Crystal  Symmetry  Case  Method  Remark  Result
ordered Hf0.5Zr0.5O2  Pc, #7  Hf-site Mn (MnHf), polar orthorhombic phase, Hf and Zr in alternate (001) planes, charge +1, spin 2, about C1 symmetry, nucleus: Zr with 7 O at 2.02 to 2.33 Å, 3.28 Å from the atom with the most spin  PBEsol on HSE06 geometries  hardly checked against measurements for such a metal; a state with opposed spins is lower; the ground state is unsure; the isotropic part lacks core polarization  ⁹¹Zr anisotropic hyperfine coupling constant b (A∥ = a + 2b) -0.50 MHz
fluorite PtAl2(110) under a thin melt-quenched Al2O3 layer  -  layer of 51 atoms per nm², mean of 2 samples, 148 Å² surface cell  r²SCAN  a learned potential made the layer  average length of the Al–Al bonds joining the added atoms to the substrate 2.81 Å; mean Al-O bond length between added atoms and substrate 1.88 Å; mean Pt-Al bond length between added atoms and substrate 2.58 Å